Simulation summary

According to r2SCAN+rVV10, AgYSrSe3 (C2/m, #12) has an electron occupation of the 4d subshell per silver atom of 9.8, a VBM-referenced center of mass of the occupied Ag 4d partial DOS of -3.72 eV, an electron occupation of the 4d subshell per yttrium atom of 1.8, an electron occupation of the 4p subshell per selenium atom of 5.0 and a VBM-referenced center of mass of the occupied Se 4p partial DOS of -2.59 eV. According to r2SCAN+rVV10, C16H14INO (P21, #4) has an electron occupation of the 2p subshell per nitrogen atom of 3.6, a VBM-referenced center of mass of the occupied N 2p partial DOS of -3.84 eV, an electron occupation of the 5p subshell per iodine atom of 4.9 and a VBM-referenced center of mass of the occupied I 5p partial DOS of -1.70 eV. At the r2SCAN meta-GGA level, Ba7Cu3 (P63mc) shows an electron occupation of the 5p subshell per barium atom of 6.0, an occupied Ba 5p band center relative to the Fermi level of -14.51 eV, an electron occupation of the 3d subshell per copper atom of 9.9 and an occupied Cu 3d band center relative to the Fermi level of -2.75 eV. At the r2SCAN meta-GGA level, SnGdLi (P63mc, #186) shows an electron occupation of the 5p subshell per tin atom of 3.5 and an occupied Sn 5p band center relative to the Fermi level of -1.66 eV. At the r2SCAN meta-GGA level, Al2W3O12 (Pbcn) shows an electron occupation of the 3p subshell per aluminum atom of 0.6, a VBM-referenced center of mass of the occupied Al 3p partial DOS of -4.46 eV, an electron occupation of the 5d subshell per tungsten atom of 3.2, a VBM-referenced center of mass of the occupied W 5d partial DOS of -3.77 eV, an electron occupation of the 2p subshell per oxygen atom of 4.9 and a VBM-referenced center of mass of the occupied O 2p partial DOS of -2.28 eV. At the r2SCAN meta-GGA level, SnTiCa2Si2O10 (P-1, #2) shows an electron occupation of the 3d subshell per titanium atom of 1.9, a VBM-referenced center of mass of the occupied Ti 3d partial DOS of -2.93 eV, an electron occupation of the 5s subshell per tin atom of 0.6, a VBM-referenced center of mass of the occupied Sn 5s partial DOS of -6.68 eV, an electron occupation of the 5p subshell per tin atom of 0.9 and a VBM-referenced center of mass of the occupied Sn 5p partial DOS of -4.11 eV. At the r2SCAN meta-GGA level, TaLaAsO (P4/nmm, #129) shows an electron occupation of the 5d subshell per lanthanum atom of 1.4, an occupied La 5d band center relative to the Fermi level of -3.84 eV, an electron occupation of the 4f subshell per lanthanum atom of 0.2, an occupied La 4f band center relative to the Fermi level of -2.97 eV, an electron occupation of the 5d subshell per tantalum atom of 4.0 and an occupied Ta 5d band center relative to the Fermi level of -2.01 eV. At the r2SCAN+rVV10 level, Bi2AgMgBa (I-4m2, #119) shows an electron occupation of the 5p subshell per barium atom of 6.0, an occupied Ba 5p band center relative to the Fermi level of -14.06 eV, an electron occupation of the 4d subshell per silver atom of 9.9, an occupied Ag 4d band center relative to the Fermi level of -4.66 eV, an electron occupation of the 6s subshell per bismuth atom of 1.9 and an occupied Bi 6s band center relative to the Fermi level of -10.83 eV. According to r2SCAN meta-GGA, Al3ZnV12 (Pmmm, #47) has an electron occupation of the 3d subshell per vanadium atom of 4.0, an occupied V 3d band center relative to the Fermi level of -1.42 eV, an electron occupation of the 3d subshell per zinc atom of 9.9, an occupied Zn 3d band center relative to the Fermi level of -7.27 eV, an electron occupation of the 3p subshell per aluminum atom of 2.6 and an occupied Al 3p band center relative to the Fermi level of -2.65 eV. According to r2SCAN meta-GGA, La2Zn2InGa (P3m1) has an electron occupation of the 5s subshell per indium atom of 1.3, an occupied In 5s band center relative to the Fermi level of -5.70 eV, an electron occupation of the 5p subshell per indium atom of 2.7, an occupied In 5p band center relative to the Fermi level of -1.73 eV, an electron occupation of the 4s subshell per gallium atom of 1.3 and an occupied Ga 4s band center relative to the Fermi level of -6.21 eV. According to r2SCAN meta-GGA, Ga5CuSc6 (Cmmm, #65) has an electron occupation of the 4p subshell per gallium atom of 2.5 and an occupied Ga 4p band center relative to the Fermi level of -2.53 eV. At the r2SCAN meta-GGA level, Ta4C2N (R-3m, #166) shows an electron occupation of the 5d subshell per tantalum atom of 3.5, an occupied Ta 5d band center relative to the Fermi level of -3.84 eV, an electron occupation of the 2p subshell per carbon atom of 3.3, an occupied C 2p band center relative to the Fermi level of -5.52 eV, an electron occupation of the 2p subshell per nitrogen atom of 4.2 and an occupied N 2p band center relative to the Fermi level of -6.27 eV. At the r2SCAN meta-GGA level, LaNi4Si (Cmmm) shows an electron occupation of the 3p subshell per silicon atom of 3.2 and an occupied Si 3p band center relative to the Fermi level of -4.17 eV. According to r2SCAN+rVV10, NiY10Sb5 (Pmc21, #26) has an electron occupation of the 5p subshell per antimony atom of 3.8 and an occupied Sb 5p band center relative to the Fermi level of -3.17 eV. At the r2SCAN+rVV10 level, Bi2La4SbN2 (C2/m, #12) shows an electron occupation of the 5d subshell per lanthanum atom of 1.8, an occupied La 5d band center relative to the Fermi level of -2.50 eV, an electron occupation of the 4f subshell per lanthanum atom of 0.2, an occupied La 4f band center relative to the Fermi level of -1.70 eV, an electron occupation of the 6s subshell per bismuth atom of 1.7 and an occupied Bi 6s band center relative to the Fermi level of -10.26 eV. According to r2SCAN+U, CoSO4 (I-4, #82) has an electron occupation of the 3d subshell per cobalt atom of 7.2, a VBM-referenced center of mass of the occupied Co 3d partial DOS of -2.45 eV, an electron occupation of the 3p subshell per sulfur atom of 1.2, a VBM-referenced center of mass of the occupied S 3p partial DOS of -6.96 eV, an electron occupation of the 2p subshell per oxygen atom of 4.9 and a VBM-referenced center of mass of the occupied O 2p partial DOS of -3.71 eV. According to r2SCAN meta-GGA, SrNi2Sn (R-3m) has an electron occupation of the 3d subshell per nickel atom of 9.0, an occupied Ni 3d band center relative to the Fermi level of -1.63 eV, an electron occupation of the 5s subshell per tin atom of 1.5, an occupied Sn 5s band center relative to the Fermi level of -8.19 eV, an electron occupation of the 5p subshell per tin atom of 3.5 and an occupied Sn 5p band center relative to the Fermi level of -3.08 eV. At the r2SCAN meta-GGA level, Zr3RuO (Cmcm) shows an electron occupation of the 4d subshell per zirconium atom of 2.8, an occupied Zr 4d band center relative to the Fermi level of -2.17 eV, an electron occupation of the 4d subshell per ruthenium atom of 7.3, an occupied Ru 4d band center relative to the Fermi level of -2.63 eV, an electron occupation of the 2p subshell per oxygen atom of 4.9 and an occupied O 2p band center relative to the Fermi level of -6.93 eV. At the r2SCAN meta-GGA level, PtScCa (P4/nmm, #129) shows an electron occupation of the 3d subshell per scandium atom of 1.9, an occupied Sc 3d band center relative to the Fermi level of -2.46 eV, an electron occupation of the 5d subshell per platinum atom of 9.2 and an occupied Pt 5d band center relative to the Fermi level of -3.69 eV. According to r2SCAN meta-GGA, Ba8Al3 (P-1) has an electron occupation of the 5p subshell per barium atom of 6.0, an occupied Ba 5p band center relative to the Fermi level of -14.47 eV, an electron occupation of the 3p subshell per aluminum atom of 3.5 and an occupied Al 3p band center relative to the Fermi level of -0.81 eV. At the r2SCAN meta-GGA level, HfBe2 (P6/mmm) shows an electron occupation of the 5d subshell per hafnium atom of 2.8 and an occupied Hf 5d band center relative to the Fermi level of -1.77 eV. According to r2SCAN meta-GGA, Bi2Au2Pd (C2/m, #12) has an electron occupation of the 6p subshell per bismuth atom of 3.1 and an occupied Bi 6p band center relative to the Fermi level of -3.46 eV. According to r2SCAN+rVV10, C15H11NO3 (P-1, #2) has an electron occupation of the 2p subshell per carbon atom of 2.7, a VBM-referenced center of mass of the occupied C 2p partial DOS of -4.87 eV, an electron occupation of the 1s subshell per hydrogen atom of 0.7, a VBM-referenced center of mass of the occupied H 1s partial DOS of -5.83 eV, an electron occupation of the 2p subshell per oxygen atom of 4.6 and a VBM-referenced center of mass of the occupied O 2p partial DOS of -3.96 eV. At the r2SCAN meta-GGA level, Sc2Cu2Ga3 (Cmcm) shows an electron occupation of the 4p subshell per gallium atom of 2.7 and an occupied Ga 4p band center relative to the Fermi level of -2.66 eV. At the r2SCAN meta-GGA level, Ca2GeO4 (P21/c, #14) shows an electron occupation of the 4s subshell per germanium atom of 0.5, a VBM-referenced center of mass of the occupied Ge 4s partial DOS of -6.37 eV, an electron occupation of the 4p subshell per germanium atom of 1.0, a VBM-referenced center of mass of the occupied Ge 4p partial DOS of -3.58 eV, an electron occupation of the 2p subshell per oxygen atom of 5.2 and a VBM-referenced center of mass of the occupied O 2p partial DOS of -1.87 eV. According to r2SCAN+rVV10, AuLaCaTe3 (C2/m, #12) has an electron occupation of the 5d subshell per lanthanum atom of 1.9, an electron occupation of the 4f subshell per lanthanum atom of 0.2, a VBM-referenced center of mass of the occupied La 4f partial DOS of -1.80 eV, an electron occupation of the 5d subshell per gold atom of 9.8, a VBM-referenced center of mass of the occupied Au 5d partial DOS of -4.20 eV and an electron occupation of the 5s subshell per tellurium atom of 1.8. According to r2SCAN meta-GGA, YTiZn2 (P4/mmm) has an electron occupation of the 4d subshell per yttrium atom of 2.6, an occupied Y 4d band center relative to the Fermi level of -1.78 eV, an electron occupation of the 3d subshell per titanium atom of 3.1, an occupied Ti 3d band center relative to the Fermi level of -1.26 eV, an electron occupation of the 3d subshell per zinc atom of 9.9 and an occupied Zn 3d band center relative to the Fermi level of -7.21 eV. According to r2SCAN meta-GGA, Ga5Sn (Immm) has an electron occupation of the 5p subshell per tin atom of 2.2 and an occupied Sn 5p band center relative to the Fermi level of -3.31 eV. According to r2SCAN meta-GGA, SnRuTi (Pnma, #62) has an electron occupation of the 5p subshell per tin atom of 2.8 and an occupied Sn 5p band center relative to the Fermi level of -3.81 eV. According to r2SCAN meta-GGA, Ir4V5Nb3B8 (Pm, #6) has an electron occupation of the 4d subshell per niobium atom of 4.2, an occupied Nb 4d band center relative to the Fermi level of -3.40 eV, an electron occupation of the 3d subshell per vanadium atom of 3.9, an occupied V 3d band center relative to the Fermi level of -2.49 eV, an electron occupation of the 5d subshell per iridium atom of 7.8 and an occupied Ir 5d band center relative to the Fermi level of -4.08 eV. According to r2SCAN meta-GGA, RhNiSrSb2 (P4/nmm, #129) has an electron occupation of the 5p subshell per antimony atom of 3.7 and an occupied Sb 5p band center relative to the Fermi level of -3.57 eV. At the r2SCAN+rVV10 level, C4H7GaO8 (Ibam, #72) shows an electron occupation of the 2p subshell per carbon atom of 2.2, a VBM-referenced center of mass of the occupied C 2p partial DOS of -5.64 eV, an electron occupation of the 2p subshell per oxygen atom of 4.8 and a VBM-referenced center of mass of the occupied O 2p partial DOS of -3.21 eV.